formula; symmetry; method; avg. NN distance at the Sc site (6 neighbors) [Å]
InScSr₂Te₄; P2/m; DFT-r2SCAN; 3.044
ScAu₂LaO₄; C2/m; DFT-HSE06; 2.171
LiScBaTe₃; P2₁/m; DFT-HSE06; 2.962